Computed values

transition-state theory on rev-vdW-DF2//r2SCAN+rVV10 (no better than guessing on published processes) predicts that the initial uptake of bis(cyclopentadienyl)dihydridomolybdenum with no inhibitor on bare copper(111) versus amorphous SiO2, OH coverage 4.1 nm⁻² (precursor at 10 Pa) (remark: this method missed its lab check on sticking probabilities; first steps on ideal surfaces, not a film's selectivity; one patch of a glass that a learned potential made; the slab has a lower form; this approach missed its lab check on selectivity; uptake on Cu(111) may be too high; uptake on SiO2 may be too high) has a log10 of the uptake selectivity for Cu(111) over SiO2 (ratio of rates) at 350 °C of 6.2.